Calculations on Tl₂SeI₄ (I4/mmm, No. 139) with DFT-HSE06 yield an electron effective mass of 0.47 m0.
With r2SCAN+D4+SOC, we obtain for Cd₂ZnS₂Te (Imm2, No. 44) an electron effective mass of 0.13 m0.
With HISS, we obtain for a two-dimensional crystal of ZnTe (R-3m, No. 166) (2-layer) an electron effective mass of 0.12 m0.
Calculations on InAl4P4As (R3m) with LAK yield an electron effective mass of 0.36 m0.
Calculations on Ga3Al2AsP3Sb (C2) with DFT-r2SCAN yield an electron effective mass of 0.21 m0.
Calculations on In₂Ga₆AsPSb₆ (Imm2, No. 44) with DFT-r2SCAN (remark: doubtful: the gap is so narrow that the bands may be inverted) yield an electron effective mass of 0.02 m0.
Calculations on HgPb₂Br₄ (C2/m, No. 12) with DFT (LDA) yield an electron effective mass of 0.23 m0.
Calculations on K₂PbSSe (P2₁/m, No. 11) with optB88-vdW yield an electron effective mass of 0.47 m0.
Calculations on Cs₃KRb₂S₆ (Imm2, No. 44) with TASK yield an electron effective mass of 1.43 m0.
Calculations on a sheet of InGaS2 (P63mc) (1 layer) with rev-vdW-DF2 yield an electron effective mass of 0.22 m0.
With HISS, we obtain for CsRbMn₂Br₆ (P-6m2, No. 187) (remark: not the ground state) an electron effective mass of 1.11 m0.
With DFT-r2SCAN, we obtain for Cd₂Hg₂ZnS₅ (Cm, No. 8) an electron effective mass of 0.11 m0.
With DFT (LDA), we obtain for RbAgH2Br4 (I222) an electron effective mass of 0.36 m0.
With DFT-PBEsol, we obtain for LiAgMoO4 (I-4) an electron effective mass of 0.91 m0.
With DFT-PBEsol, we obtain for Li2La4AgAuO4Se4 (I-42m) an electron effective mass of 0.27 m0.
Calculations on SrNiTeO6 (P312) with DFT-r2SCAN yield an electron effective mass of 2.27 m0.
Calculations on ordered WTe₁.₅S₀.₅ (Cm, No. 8) with r2SCAN+rVV10 yield an electron effective mass of 0.50 m0.
Calculations on CuC₄N₂H₄Cl₂ (C2/m, No. 12) with r2SCAN+D3(BJ) (remark: doubtful) yield an electron effective mass of 2.90 m0.
With DFT-r2SCAN, we obtain for CsK₃V₄N₈ (P-4m2, No. 115) an electron effective mass of 0.25 m0.
Calculations on NaCu₃ZrTeSeS₂ (Cm, No. 8) with DFT-PBEsol yield an electron effective mass of 0.37 m0.
Calculations on BeZnGe2As4 (I-4) with DFT-r2SCAN yield an electron effective mass of 0.21 m0.
Calculations on Janus SnSSe with rev-vdW-DF2 yield an electron effective mass of 0.32 m0.
Calculations on Zr3Ni4BiAsSb2 (I222) with GAM yield an electron effective mass of 0.43 m0.
With DFT-PBEsol, we obtain for Rb₂TeO₂F₄ (I4/m, No. 87) an electron effective mass of 0.94 m0.
With DFT-r2SCAN, we obtain for BaTiP2O8 (P-3) (remark: doubtful) an electron effective mass of 3.75 m0.
With WC, we obtain for KBiSSe (R3m, No. 160) an electron effective mass of 0.20 m0.
With DFT-r2SCAN, we obtain for CdSiSb₂ (I-42d, No. 122) an electron effective mass of 0.05 m0.
Calculations on KIrS₂ (R3m, No. 160) with DFT-PBEsol yield an electron effective mass of 0.42 m0.
With DFT-PBEsol, we obtain for AcScTeO6 (P312) an electron effective mass of 0.52 m0.
With DFT-r2SCAN, we obtain for ordered BeSe₀.₅Te₀.₅ (I-42d, No. 122) (remark: doubtful) an electron effective mass of 0.34 m0.
With HSE06+D3(BJ), we obtain for InAlSe₃ (R3m, No. 160) an electron effective mass of 0.15 m0.
Calculations on K₂PdZnCdCl₈ (Cm, No. 8) with TASK (remark: doubtful) yield an electron effective mass of 3.54 m0.